crystal	space group	system	functional	remark	result
rhombohedral Sb2Te3	R-3m	O on Te's site, on the 6c site with 3 Sb neighbours at a mean 3.00 Å, with the pure elements as reservoirs	rev-vdW-DF2 with HSE06 band edges	an unsure finite-size correction; a lower state may be missing; not checked against measurements	formation energy with the Fermi level at midgap -0.88 eV; stable charge state q at midgap EF 0.00 e
Al₃YN₄	No. 8	titanium substitutional on aluminum, alloy with ordered site occupancy, 2a crystallographic site with 4 adjacent nitrogen atoms, 1.95 Å away on average, μi set to the energy per atom of each pure element	r2SCAN with HSE06 band edges	not checked against measurements	formation energy with the Fermi level at midgap -0.89 eV; stable charge state q at midgap EF 1 e
4H-silicon carbide	-	lead substitutional on silicon, at the 2b position with 4 carbon neighbors averaging 1.89 Å away, atoms exchanged with the elements in their pure form	DFT-HSE06	not checked against measurements	formation energy with the Fermi level at midgap 4.91 eV; stable charge state q at midgap EF 0.00 e; defect formation energy ΔHD,q (q = 0, EF = EV) 4.91 eV
diamond cubic Si	Fd-3m	interstitial Au, with the pure elements as reservoirs	r2SCAN with HSE06 band edges	a lower state may be missing; not checked against measurements	formation energy with the Fermi level at midgap 2.65 eV; stable charge state q at midgap EF 1 e